Relaxed structures from a DFT study of these cases:
- a 2-atom Mo cluster on bare hexagonal La2O3(0001)
- a single Mo adatom on bare hexagonal La2O3(0001)
- a 3-atom Mo cluster on bare hexagonal La2O3(0001)
- a 4-atom Mo cluster on bare hexagonal La2O3(0001)
- a 5-atom Mo cluster on bare hexagonal La2O3(0001)
- a 6-atom Mo cluster on bare hexagonal La2O3(0001)

They can include metastable forms and reference structures, such as a clean host or a free molecule. Learned potentials proposed many of the starting structures, and made any amorphous part.

A slab (La36MoO54, net moment 4 μB), relaxed in r2SCAN+rVV10 with the first 45 atoms held:
91
Lattice="11.7859 0 0 -5.893 10.2069 0 0 0 28.8" pbc="T T F"
O 1.963 1.133 2
O 5.892 1.133 2
O 9.821 1.133 2
O -0.001 4.536 2
O 3.928 4.536 2
O 7.856 4.536 2
O -1.965 7.938 2
O 1.963 7.938 2
O 5.892 7.938 2
La -0.001 2.267 2.603
La 3.928 2.267 2.603
La 7.856 2.267 2.603
La -1.965 5.67 2.603
La 1.963 5.67 2.603
La 5.892 5.67 2.603
La -3.93 9.072 2.603
La -0.001 9.072 2.603
La 3.928 9.072 2.603
O 3.928 -0.001 4.106
O 7.856 -0.001 4.106
O 11.785 -0.001 4.106
O 1.963 3.401 4.106
O 5.892 3.401 4.106
O 9.821 3.401 4.106
O -0.001 6.804 4.106
O 3.928 6.804 4.106
O 7.856 6.804 4.106
La 1.963 1.133 5.585
La 5.892 1.133 5.585
La 9.821 1.133 5.585
La -0.001 4.536 5.585
La 3.928 4.536 5.585
La 7.856 4.536 5.585
La -1.965 7.938 5.585
La 1.963 7.938 5.585
La 5.892 7.938 5.585
O -0.001 2.267 6.241
O 3.928 2.267 6.241
O 7.856 2.267 6.241
O -1.965 5.67 6.241
O 1.963 5.67 6.241
O 5.892 5.67 6.241
O -3.93 9.072 6.241
O -0.001 9.072 6.241
O 3.928 9.072 6.241
O 1.955 1.128 8.02
O 5.901 1.128 8.02
O 9.821 1.135 8.032
O 0.012 4.528 8.022
O 3.928 4.546 8.019
O 7.844 4.528 8.023
O 1.962 7.936 8.033
O 5.894 7.937 8.033
O -1.965 7.953 8.024
La 0.002 2.271 8.682
La 3.928 2.267 8.686
La 7.854 2.271 8.682
La -1.965 5.669 8.688
La 1.962 5.665 8.682
La 5.894 5.665 8.682
La -3.925 9.073 8.682
La -0.005 9.073 8.682
La 3.928 9.072 8.673
O -1.964 3.442 10.143
O -3.895 6.781 10.145
O -0.036 6.782 10.145
O 11.782 -0.001 10.164
O 3.928 0.065 10.182
O 2.019 3.37 10.183
O 5.835 3.372 10.183
O 3.928 6.804 10.167
O 1.965 10.205 10.163
La 9.821 1.121 11.643
La 1.974 7.943 11.643
La 5.881 7.943 11.643
La 1.903 1.099 11.669
La 5.951 1.099 11.669
La -0.009 4.541 11.68
La 7.863 4.541 11.68
La 3.927 4.606 11.67
La -1.966 7.928 11.68
O -0.026 2.263 12.215
O 7.881 2.263 12.212
O 1.954 5.694 12.216
O 5.901 5.694 12.217
O -3.946 9.053 12.213
O 0.015 9.052 12.213
O -1.966 5.67 12.298
O 3.928 9.072 12.262
O 3.927 2.268 12.435
Mo 3.931 2.264 14.386

A slab (La36MoO54, net moment 4 μB), relaxed in PBEsol with the first 45 atoms held:
91
Lattice="11.7859 0 0 -5.893 10.2069 0 0 0 28.8" pbc="T T F"
O 1.963 1.133 2
O 5.892 1.133 2
O 9.821 1.133 2
O -0.001 4.536 2
O 3.928 4.536 2
O 7.856 4.536 2
O -1.965 7.938 2
O 1.963 7.938 2
O 5.892 7.938 2
La -0.001 2.267 2.603
La 3.928 2.267 2.603
La 7.856 2.267 2.603
La -1.965 5.67 2.603
La 1.963 5.67 2.603
La 5.892 5.67 2.603
La -3.93 9.072 2.603
La -0.001 9.072 2.603
La 3.928 9.072 2.603
O 3.928 -0.001 4.106
O 7.856 -0.001 4.106
O 11.785 -0.001 4.106
O 1.963 3.401 4.106
O 5.892 3.401 4.106
O 9.821 3.401 4.106
O -0.001 6.804 4.106
O 3.928 6.804 4.106
O 7.856 6.804 4.106
La 1.963 1.133 5.585
La 5.892 1.133 5.585
La 9.821 1.133 5.585
La -0.001 4.536 5.585
La 3.928 4.536 5.585
La 7.856 4.536 5.585
La -1.965 7.938 5.585
La 1.963 7.938 5.585
La 5.892 7.938 5.585
O -0.001 2.267 6.241
O 3.928 2.267 6.241
O 7.856 2.267 6.241
O -1.965 5.67 6.241
O 1.963 5.67 6.241
O 5.892 5.67 6.241
O -3.93 9.072 6.241
O -0.001 9.072 6.241
O 3.928 9.072 6.241
O 1.953 1.127 7.99
O 5.902 1.128 7.99
O 9.82 1.136 8.004
O 0.013 4.527 7.994
O 3.928 4.547 7.989
O 7.842 4.527 7.994
O 1.961 7.937 8.004
O 5.894 7.937 8.005
O -1.965 7.955 7.995
La 0.002 2.271 8.646
La 7.854 2.27 8.646
La 1.962 5.665 8.646
La 5.893 5.665 8.646
La -3.926 9.073 8.646
La -0.005 9.073 8.647
La 3.928 9.072 8.637
La 3.928 2.268 8.651
La -1.965 5.669 8.651
O 3.928 0.07 10.121
O -1.964 3.445 10.078
O 2.023 3.368 10.121
O 5.831 3.369 10.121
O -3.893 6.78 10.08
O -0.038 6.78 10.08
O 3.928 6.808 10.105
O 1.969 10.203 10.102
O 5.886 10.204 10.103
La 1.899 1.097 11.583
La 5.956 1.096 11.583
La 9.821 1.12 11.552
La -0.011 4.542 11.589
La 7.865 4.542 11.589
La 3.928 4.611 11.583
La -1.966 7.927 11.589
La 1.975 7.944 11.552
La 5.88 7.944 11.552
O -0.029 2.265 12.107
O 7.884 2.265 12.105
O 1.951 5.695 12.108
O 5.904 5.696 12.109
O -3.946 9.049 12.105
O 0.015 9.048 12.105
O -1.966 5.67 12.194
O 3.928 9.072 12.158
O 3.927 2.268 12.319
Mo 3.93 2.264 14.234

A slab (La36MoO54, net moment 4 μB), relaxed in rev-vdW-DF2 with the first 45 atoms held:
91
Lattice="11.7859 0 0 -5.893 10.2069 0 0 0 28.8" pbc="T T F"
O 1.963 1.133 2
O 5.892 1.133 2
O 9.821 1.133 2
O -0.001 4.536 2
O 3.928 4.536 2
O 7.856 4.536 2
O -1.965 7.938 2
O 1.963 7.938 2
O 5.892 7.938 2
La -0.001 2.267 2.603
La 3.928 2.267 2.603
La 7.856 2.267 2.603
La -1.965 5.67 2.603
La 1.963 5.67 2.603
La 5.892 5.67 2.603
La -3.93 9.072 2.603
La -0.001 9.072 2.603
La 3.928 9.072 2.603
O 3.928 -0.001 4.106
O 7.856 -0.001 4.106
O 11.785 -0.001 4.106
O 1.963 3.401 4.106
O 5.892 3.401 4.106
O 9.821 3.401 4.106
O -0.001 6.804 4.106
O 3.928 6.804 4.106
O 7.856 6.804 4.106
La 1.963 1.133 5.585
La 5.892 1.133 5.585
La 9.821 1.133 5.585
La -0.001 4.536 5.585
La 3.928 4.536 5.585
La 7.856 4.536 5.585
La -1.965 7.938 5.585
La 1.963 7.938 5.585
La 5.892 7.938 5.585
O -0.001 2.267 6.241
O 3.928 2.267 6.241
O 7.856 2.267 6.241
O -1.965 5.67 6.241
O 1.963 5.67 6.241
O 5.892 5.67 6.241
O -3.93 9.072 6.241
O -0.001 9.072 6.241
O 3.928 9.072 6.241
O 1.954 1.128 8.025
O 5.901 1.128 8.025
O 9.82 1.135 8.038
O 0.012 4.528 8.028
O 3.927 4.546 8.024
O 7.843 4.528 8.028
O 1.961 7.937 8.039
O 5.894 7.937 8.039
O -1.965 7.954 8.03
La 0.002 2.271 8.692
La 3.928 2.268 8.697
La 7.854 2.27 8.692
La -1.965 5.669 8.698
La 1.962 5.665 8.692
La 5.893 5.665 8.692
La -3.926 9.073 8.692
La -0.005 9.074 8.692
La 3.928 9.072 8.682
O 3.928 0.065 10.204
O -1.965 3.442 10.163
O 2.018 3.37 10.204
O 5.836 3.372 10.204
O -3.895 6.782 10.165
O -0.036 6.782 10.165
O 3.928 6.807 10.187
O 1.968 10.204 10.185
O 5.887 10.205 10.185
La 1.902 1.099 11.702
La 5.952 1.098 11.702
La 9.821 1.121 11.675
La -0.01 4.542 11.712
La 7.864 4.542 11.712
La 3.927 4.607 11.703
La -1.966 7.927 11.711
La 1.974 7.944 11.675
La 5.881 7.944 11.676
O -0.027 2.264 12.262
O 7.882 2.264 12.26
O -1.966 5.67 12.348
O 1.953 5.694 12.264
O 5.902 5.694 12.264
O -3.945 9.051 12.259
O 0.014 9.051 12.261
O 3.927 9.072 12.308
O 3.927 2.268 12.469
Mo 3.93 2.264 14.412

A slab (La36Mo2O54), relaxed in r2SCAN+rVV10 with the first 45 atoms held:
92
Lattice="11.7859 0 0 -5.893 10.2069 0 0 0 28.8" pbc="T T F"
O 1.963 1.133 2
O 5.892 1.133 2
O 9.821 1.133 2
O -0.001 4.536 2
O 3.928 4.536 2
O 7.856 4.536 2
O -1.965 7.938 2
O 1.963 7.938 2
O 5.892 7.938 2
La -0.001 2.267 2.603
La 3.928 2.267 2.603
La 7.856 2.267 2.603
La -1.965 5.67 2.603
La 1.963 5.67 2.603
La 5.892 5.67 2.603
La -3.93 9.072 2.603
La -0.001 9.072 2.603
La 3.928 9.072 2.603
O 3.928 -0.001 4.106
O 7.856 -0.001 4.106
O 11.785 -0.001 4.106
O 1.963 3.401 4.106
O 5.892 3.401 4.106
O 9.821 3.401 4.106
O -0.001 6.804 4.106
O 3.928 6.804 4.106
O 7.856 6.804 4.106
La 1.963 1.133 5.585
La 5.892 1.133 5.585
La 9.821 1.133 5.585
La -0.001 4.536 5.585
La 3.928 4.536 5.585
La 7.856 4.536 5.585
La -1.965 7.938 5.585
La 1.963 7.938 5.585
La 5.892 7.938 5.585
O -0.001 2.267 6.241
O 3.928 2.267 6.241
O 7.856 2.267 6.241
O -1.965 5.67 6.241
O 1.963 5.67 6.241
O 5.892 5.67 6.241
O -3.93 9.072 6.241
O -0.001 9.072 6.241
O 3.928 9.072 6.241
O 1.961 1.131 8.022
O 9.812 1.14 7.988
O -0.006 4.533 8.013
O 3.917 4.516 8.022
O 7.858 4.524 7.988
O -1.968 7.937 8.022
O 1.941 7.939 8.022
O 5.924 1.151 8.096
O 5.912 7.949 8.092
La -0.021 2.272 8.69
La 3.912 2.258 8.703
La 7.907 2.297 8.71
La 5.891 5.635 8.659
La -1.972 5.651 8.69
La 1.952 5.663 8.691
La -3.881 9.101 8.663
La -0.017 9.065 8.704
La 3.897 9.089 8.658
O 3.938 0.007 10.061
O -1.948 3.411 10.138
O 3.88 6.777 10.14
O 11.677 0.039 10.191
O 1.91 3.361 10.156
O 7.835 6.691 10.192
O -0.064 6.778 10.157
O 5.972 3.56 10.252
O 2.14 10.198 10.252
La 5.991 7.997 11.371
La 5.928 1.157 11.649
La 1.96 1.189 11.675
La -0.115 4.472 11.67
La 3.938 4.575 11.72
La -1.92 7.911 11.674
La 2.001 7.93 11.719
La 9.821 1.047 11.79
La 7.779 4.583 11.791
O -3.894 9.095 12.101
O 3.959 2.259 12.176
O 0.005 9.107 12.175
O -0.029 2.233 12.313
O 7.868 2.276 12.288
O -2.012 5.667 12.314
O 1.796 5.576 12.353
O 5.862 5.836 12.58
O 4.054 8.966 12.579
Mo 4.429 7.096 13.694
Mo 2.735 6.118 14.164

A slab (La36Mo2O54), relaxed in r2SCAN+rVV10 with the first 45 atoms held:
92
Lattice="11.7859 0 0 -5.893 10.2069 0 0 0 28.8" pbc="T T F"
O 1.963 1.133 2
O 5.892 1.133 2
O 9.821 1.133 2
O -0.001 4.536 2
O 3.928 4.536 2
O 7.856 4.536 2
O -1.965 7.938 2
O 1.963 7.938 2
O 5.892 7.938 2
La -0.001 2.267 2.603
La 3.928 2.267 2.603
La 7.856 2.267 2.603
La -1.965 5.67 2.603
La 1.963 5.67 2.603
La 5.892 5.67 2.603
La -3.93 9.072 2.603
La -0.001 9.072 2.603
La 3.928 9.072 2.603
O 3.928 -0.001 4.106
O 7.856 -0.001 4.106
O 11.785 -0.001 4.106
O 1.963 3.401 4.106
O 5.892 3.401 4.106
O 9.821 3.401 4.106
O -0.001 6.804 4.106
O 3.928 6.804 4.106
O 7.856 6.804 4.106
La 1.963 1.133 5.585
La 5.892 1.133 5.585
La 9.821 1.133 5.585
La -0.001 4.536 5.585
La 3.928 4.536 5.585
La 7.856 4.536 5.585
La -1.965 7.938 5.585
La 1.963 7.938 5.585
La 5.892 7.938 5.585
O -0.001 2.267 6.241
O 3.928 2.267 6.241
O 7.856 2.267 6.241
O -1.965 5.67 6.241
O 1.963 5.67 6.241
O 5.892 5.67 6.241
O -3.93 9.072 6.241
O -0.001 9.072 6.241
O 3.928 9.072 6.241
O 5.898 1.089 8.006
O 9.838 1.141 8.001
O 1.927 1.16 8.046
O -0.012 4.512 8.024
O 3.96 4.553 8.047
O -1.93 7.963 8
O 1.924 7.962 8.011
O 7.845 4.548 8.07
O 5.892 7.895 8.088
La 7.851 2.248 8.676
La -0.022 2.267 8.681
La 3.947 2.266 8.699
La 5.898 5.64 8.749
La -1.955 5.698 8.675
La 1.962 5.673 8.683
La -3.904 9.075 8.684
La -0.012 9.076 8.688
La 3.914 9.073 8.666
O 3.822 0.088 10.132
O 5.934 3.159 10.094
O -3.715 6.939 10.123
O 8.016 0.016 10.219
O 9.783 3.408 10.197
O 2.007 3.525 10.242
O 0.032 6.712 10.191
O 3.698 6.877 10.204
O 5.784 10.133 10.213
La 7.951 4.467 11.61
La 1.922 8.001 11.605
La 5.928 7.981 11.587
La 9.811 1.105 11.73
La 1.999 1.157 11.696
La 5.879 1.221 11.688
La -0.044 4.514 11.67
O 5.961 5.632 11.657
La -2.006 7.917 11.692
La 3.865 4.608 11.79
O -0.056 9.134 12.051
O 0.002 2.243 12.225
O 3.925 2.326 12.337
O 7.874 2.273 12.348
O -1.981 5.654 12.326
O -3.946 9.091 12.3
O 1.831 5.519 12.613
O 3.932 9.096 12.612
Mo 3.995 7.659 14.143
Mo 2.252 6.648 14.296

A slab (La36Mo2O54), relaxed in PBEsol with the first 45 atoms held:
92
Lattice="11.7859 0 0 -5.893 10.2069 0 0 0 28.8" pbc="T T F"
O 1.963 1.133 2
O 5.892 1.133 2
O 9.821 1.133 2
O -0.001 4.536 2
O 3.928 4.536 2
O 7.856 4.536 2
O -1.965 7.938 2
O 1.963 7.938 2
O 5.892 7.938 2
La -0.001 2.267 2.603
La 3.928 2.267 2.603
La 7.856 2.267 2.603
La -1.965 5.67 2.603
La 1.963 5.67 2.603
La 5.892 5.67 2.603
La -3.93 9.072 2.603
La -0.001 9.072 2.603
La 3.928 9.072 2.603
O 3.928 -0.001 4.106
O 7.856 -0.001 4.106
O 11.785 -0.001 4.106
O 1.963 3.401 4.106
O 5.892 3.401 4.106
O 9.821 3.401 4.106
O -0.001 6.804 4.106
O 3.928 6.804 4.106
O 7.856 6.804 4.106
La 1.963 1.133 5.585
La 5.892 1.133 5.585
La 9.821 1.133 5.585
La -0.001 4.536 5.585
La 3.928 4.536 5.585
La 7.856 4.536 5.585
La -1.965 7.938 5.585
La 1.963 7.938 5.585
La 5.892 7.938 5.585
O -0.001 2.267 6.241
O 3.928 2.267 6.241
O 7.856 2.267 6.241
O -1.965 5.67 6.241
O 1.963 5.67 6.241
O 5.892 5.67 6.241
O -3.93 9.072 6.241
O -0.001 9.072 6.241
O 3.928 9.072 6.241
O 1.957 1.129 7.993
O 9.81 1.14 7.957
O -0.002 4.535 7.979
O 3.915 4.511 7.995
O 7.857 4.524 7.957
O -1.972 7.934 7.993
O 1.936 7.94 7.995
O 5.933 1.157 8.073
O 5.914 7.951 8.074
La 5.889 5.633 8.626
La -3.871 9.106 8.63
La 3.894 9.087 8.626
La 3.908 2.247 8.667
La -0.026 2.278 8.654
La 7.918 2.303 8.673
La -1.969 5.643 8.654
La 1.955 5.665 8.653
La -0.028 9.065 8.667
O 3.945 0.009 9.956
O 1.893 3.343 10.101
O -1.927 3.424 10.057
O -0.087 6.772 10.1
O 3.866 6.768 10.076
O 11.647 0.042 10.153
O 5.993 3.59 10.214
O 7.824 6.663 10.153
O 2.177 10.2 10.214
La 6.011 8.007 11.28
La 1.957 1.207 11.585
La 5.945 1.165 11.557
La -0.122 4.465 11.595
La 3.943 4.58 11.641
La -1.905 7.896 11.585
La 2.01 7.929 11.64
La 9.827 1.028 11.716
La 7.768 4.593 11.716
O -3.874 9.104 11.963
O 3.968 2.255 12.056
O 0.008 9.113 12.055
O -0.027 2.232 12.227
O 7.874 2.278 12.183
O -2.009 5.665 12.227
O 1.794 5.572 12.268
O 5.853 5.84 12.52
O 4.055 8.953 12.52
Mo 4.445 7.103 13.559
Mo 2.74 6.119 14.036

A slab (La36Mo2O54), relaxed in rev-vdW-DF2 with the first 45 atoms held:
92
Lattice="11.7859 0 0 -5.893 10.2069 0 0 0 28.8" pbc="T T F"
O 1.963 1.133 2
O 5.892 1.133 2
O 9.821 1.133 2
O -0.001 4.536 2
O 3.928 4.536 2
O 7.856 4.536 2
O -1.965 7.938 2
O 1.963 7.938 2
O 5.892 7.938 2
La -0.001 2.267 2.603
La 3.928 2.267 2.603
La 7.856 2.267 2.603
La -1.965 5.67 2.603
La 1.963 5.67 2.603
La 5.892 5.67 2.603
La -3.93 9.072 2.603
La -0.001 9.072 2.603
La 3.928 9.072 2.603
O 3.928 -0.001 4.106
O 7.856 -0.001 4.106
O 11.785 -0.001 4.106
O 1.963 3.401 4.106
O 5.892 3.401 4.106
O 9.821 3.401 4.106
O -0.001 6.804 4.106
O 3.928 6.804 4.106
O 7.856 6.804 4.106
La 1.963 1.133 5.585
La 5.892 1.133 5.585
La 9.821 1.133 5.585
La -0.001 4.536 5.585
La 3.928 4.536 5.585
La 7.856 4.536 5.585
La -1.965 7.938 5.585
La 1.963 7.938 5.585
La 5.892 7.938 5.585
O -0.001 2.267 6.241
O 3.928 2.267 6.241
O 7.856 2.267 6.241
O -1.965 5.67 6.241
O 1.963 5.67 6.241
O 5.892 5.67 6.241
O -3.93 9.072 6.241
O -0.001 9.072 6.241
O 3.928 9.072 6.241
O 1.961 1.132 8.027
O 9.812 1.14 7.996
O -0.005 4.534 8.02
O 3.917 4.516 8.029
O 7.858 4.525 7.996
O -1.968 7.936 8.027
O 1.941 7.939 8.03
O 5.923 1.151 8.097
O 5.91 7.949 8.097
La -0.02 2.272 8.7
La 3.913 2.256 8.712
La 7.905 2.296 8.719
La 5.891 5.635 8.671
La -1.971 5.651 8.7
La 1.953 5.664 8.702
La -3.881 9.1 8.672
La -0.018 9.065 8.713
La 3.897 9.088 8.67
O 3.941 0.007 10.078
O 11.678 0.038 10.214
O -1.944 3.413 10.157
O 1.908 3.358 10.179
O 7.836 6.691 10.215
O -0.067 6.777 10.179
O 3.882 6.777 10.167
O 5.974 3.555 10.273
O 2.138 10.201 10.272
La 5.993 7.996 11.407
La 1.962 1.188 11.706
La 5.931 1.156 11.687
La -0.115 4.47 11.701
La -1.918 7.909 11.706
La 9.822 1.046 11.817
La 3.94 4.577 11.756
La 7.781 4.581 11.817
La 2.005 7.928 11.756
O -3.889 9.095 12.147
O 3.961 2.26 12.224
O 0.009 9.104 12.223
O 7.871 2.276 12.335
O -0.027 2.231 12.356
O 1.796 5.573 12.405
O -2.01 5.665 12.356
O 5.866 5.825 12.624
O 4.05 8.972 12.624
Mo 4.434 7.096 13.736
Mo 2.73 6.112 14.218

A slab (La36Mo3O54), relaxed in r2SCAN+rVV10 with the first 45 atoms held:
93
Lattice="11.7859 0 0 -5.893 10.2069 0 0 0 28.8" pbc="T T F"
O 1.963 1.133 2
O 5.892 1.133 2
O 9.821 1.133 2
O -0.001 4.536 2
O 3.928 4.536 2
O 7.856 4.536 2
O -1.965 7.938 2
O 1.963 7.938 2
O 5.892 7.938 2
La -0.001 2.267 2.603
La 3.928 2.267 2.603
La 7.856 2.267 2.603
La -1.965 5.67 2.603
La 1.963 5.67 2.603
La 5.892 5.67 2.603
La -3.93 9.072 2.603
La -0.001 9.072 2.603
La 3.928 9.072 2.603
O 3.928 -0.001 4.106
O 7.856 -0.001 4.106
O 11.785 -0.001 4.106
O 1.963 3.401 4.106
O 5.892 3.401 4.106
O 9.821 3.401 4.106
O -0.001 6.804 4.106
O 3.928 6.804 4.106
O 7.856 6.804 4.106
La 1.963 1.133 5.585
La 5.892 1.133 5.585
La 9.821 1.133 5.585
La -0.001 4.536 5.585
La 3.928 4.536 5.585
La 7.856 4.536 5.585
La -1.965 7.938 5.585
La 1.963 7.938 5.585
La 5.892 7.938 5.585
O -0.001 2.267 6.241
O 3.928 2.267 6.241
O 7.856 2.267 6.241
O -1.965 5.67 6.241
O 1.963 5.67 6.241
O 5.892 5.67 6.241
O -3.93 9.072 6.241
O -0.001 9.072 6.241
O 3.928 9.072 6.241
O 1.923 1.151 7.974
O -0.007 4.492 7.973
O 7.836 4.553 8.001
O 5.894 7.913 8
O 5.859 1.113 8.071
O 9.885 1.171 8.062
O 3.986 4.57 8.108
O -1.958 7.942 8.095
O 1.93 7.921 8.071
La 0.057 2.301 8.643
La 3.883 2.253 8.704
La 7.838 2.267 8.668
La -1.961 5.649 8.697
La 1.93 5.636 8.705
La 5.95 5.702 8.709
La -3.946 9.083 8.697
La 3.919 9.055 8.667
La 0 9.071 8.759
O 8.039 0.105 10.095
O 3.579 0.172 10.136
O 2.048 3.45 10.102
O -0.022 6.415 10.134
O 9.643 3.44 10.243
O -3.906 6.828 10.218
O 5.836 10.03 10.246
O 6.114 3.32 10.334
O 3.969 7.034 10.336
La 9.972 1.22 11.342
O -0.126 8.998 11.289
La 2.04 1.103 11.748
La 5.906 1.105 11.715
La 3.938 4.542 11.691
La 0.01 4.618 11.75
La -2.136 7.841 11.666
La 1.946 7.962 11.714
La 7.85 4.431 11.825
La 5.803 7.984 11.823
O 0.07 2.308 12.066
O 3.972 2.304 12.303
O 2.019 5.686 12.303
O 5.907 5.675 12.288
O -2.028 5.643 12.382
O -3.982 9.032 12.389
O 8.016 1.987 12.643
O 3.766 9.347 12.643
Mo 8.281 0.242 13.776
Mo 0.665 9.454 14.881
Mo 8.025 0.094 16.12

A slab (La36Mo3O54, net moment 2 μB), relaxed in r2SCAN+rVV10 with the first 45 atoms held:
93
Lattice="11.7859 0 0 -5.893 10.2069 0 0 0 28.8" pbc="T T F"
O 1.963 1.133 2
O 5.892 1.133 2
O 9.821 1.133 2
O -0.001 4.536 2
O 3.928 4.536 2
O 7.856 4.536 2
O -1.965 7.938 2
O 1.963 7.938 2
O 5.892 7.938 2
La -0.001 2.267 2.603
La 3.928 2.267 2.603
La 7.856 2.267 2.603
La -1.965 5.67 2.603
La 1.963 5.67 2.603
La 5.892 5.67 2.603
La -3.93 9.072 2.603
La -0.001 9.072 2.603
La 3.928 9.072 2.603
O 3.928 -0.001 4.106
O 7.856 -0.001 4.106
O 11.785 -0.001 4.106
O 1.963 3.401 4.106
O 5.892 3.401 4.106
O 9.821 3.401 4.106
O -0.001 6.804 4.106
O 3.928 6.804 4.106
O 7.856 6.804 4.106
La 1.963 1.133 5.585
La 5.892 1.133 5.585
La 9.821 1.133 5.585
La -0.001 4.536 5.585
La 3.928 4.536 5.585
La 7.856 4.536 5.585
La -1.965 7.938 5.585
La 1.963 7.938 5.585
La 5.892 7.938 5.585
O -0.001 2.267 6.241
O 3.928 2.267 6.241
O 7.856 2.267 6.241
O -1.965 5.67 6.241
O 1.963 5.67 6.241
O 5.892 5.67 6.241
O -3.93 9.072 6.241
O -0.001 9.072 6.241
O 3.928 9.072 6.241
O 1.973 1.139 8.039
O 5.892 1.14 8.003
O 9.811 1.138 8.038
O -0.001 4.533 8.036
O 3.934 4.532 8.002
O 7.849 4.532 8.004
O -1.967 7.939 8.037
O 1.965 7.939 8.037
O 5.892 7.927 8.038
La -0.001 2.254 8.7
La 3.937 2.273 8.675
La 7.848 2.272 8.675
La -1.979 5.662 8.678
La 1.978 5.661 8.677
La 5.892 5.66 8.675
La -3.942 9.079 8.7
La -0.001 9.088 8.677
La 3.94 9.079 8.7
O 0.001 0 10.04
O 4.01 0.029 10.18
O 7.775 0.024 10.177
O 5.888 3.399 10.172
O 2.03 3.458 10.18
O 9.758 3.453 10.175
O 3.909 6.722 10.176
O 7.87 6.724 10.175
O -0.003 6.802 10.278
La 1.994 1.151 11.654
La 5.891 1.167 11.667
La 9.792 1.153 11.653
La 0 4.515 11.679
La 3.957 4.518 11.667
La 7.824 4.517 11.666
La 5.894 7.904 11.653
La -1.984 7.95 11.678
La 1.986 7.952 11.671
O 0 2.236 12.118
O -3.957 9.09 12.118
O 3.958 9.09 12.113
O 3.934 2.271 12.286
O 7.85 2.269 12.28
O 5.891 5.663 12.28
O -2.045 5.623 12.476
O 2.035 5.633 12.478
O 0.003 9.15 12.478
Mo -1.096 6.178 14.289
Mo 1.154 6.171 14.322
Mo 0.024 8.127 14.326

A slab (La36Mo3O54, net moment 2 μB), relaxed in r2SCAN+rVV10 with the first 45 atoms held:
93
Lattice="11.7859 0 0 -5.893 10.2069 0 0 0 28.8" pbc="T T F"
O 1.963 1.133 2
O 5.892 1.133 2
O 9.821 1.133 2
O -0.001 4.536 2
O 3.928 4.536 2
O 7.856 4.536 2
O -1.965 7.938 2
O 1.963 7.938 2
O 5.892 7.938 2
La -0.001 2.267 2.603
La 3.928 2.267 2.603
La 7.856 2.267 2.603
La -1.965 5.67 2.603
La 1.963 5.67 2.603
La 5.892 5.67 2.603
La -3.93 9.072 2.603
La -0.001 9.072 2.603
La 3.928 9.072 2.603
O 3.928 -0.001 4.106
O 7.856 -0.001 4.106
O 11.785 -0.001 4.106
O 1.963 3.401 4.106
O 5.892 3.401 4.106
O 9.821 3.401 4.106
O -0.001 6.804 4.106
O 3.928 6.804 4.106
O 7.856 6.804 4.106
La 1.963 1.133 5.585
La 5.892 1.133 5.585
La 9.821 1.133 5.585
La -0.001 4.536 5.585
La 3.928 4.536 5.585
La 7.856 4.536 5.585
La -1.965 7.938 5.585
La 1.963 7.938 5.585
La 5.892 7.938 5.585
O -0.001 2.267 6.241
O 3.928 2.267 6.241
O 7.856 2.267 6.241
O -1.965 5.67 6.241
O 1.963 5.67 6.241
O 5.892 5.67 6.241
O -3.93 9.072 6.241
O -0.001 9.072 6.241
O 3.928 9.072 6.241
O 1.963 1.134 8.018
O 5.872 1.132 8.021
O 0 4.535 8.017
O 7.848 4.537 7.987
O -1.977 7.932 8.019
O 1.952 7.921 8.021
O 5.888 7.93 7.987
O 9.837 1.143 8.122
O 3.962 4.556 8.089
La 0.065 2.304 8.657
La 3.917 2.264 8.707
La 7.819 2.287 8.664
La -1.983 5.667 8.689
La 1.955 5.661 8.708
La 5.944 5.698 8.713
La 3.927 9.028 8.664
La -3.94 9.056 8.689
La -0.018 9.061 8.693
O 1.997 3.419 10.044
O 7.851 6.8 10.134
O 9.722 3.45 10.186
O -0.055 6.745 10.159
O 1.855 10.143 10.179
O 5.883 10.096 10.185
O -2.041 10.188 10.162
O 6.07 3.401 10.251
O 4.016 6.961 10.253
La 9.977 1.226 11.335
La 2.033 1.1 11.681
La 5.938 1.101 11.732
La 0.002 4.616 11.682
La 3.964 4.559 11.656
La -2.122 7.85 11.666
La 1.958 7.997 11.733
La 7.848 4.438 11.799
La 5.801 7.984 11.799
O 0.065 2.306 12.069
O 3.948 2.303 12.178
O 2.004 5.67 12.18
O -2.006 5.613 12.317
O 5.904 5.677 12.304
O -4 9.067 12.318
O -0.259 8.915 12.4
O 8.033 2.124 12.511
O 3.89 9.297 12.513
Mo 8.405 0.318 13.745
Mo 0.69 9.478 14.197
Mo 8.125 0.16 16.05
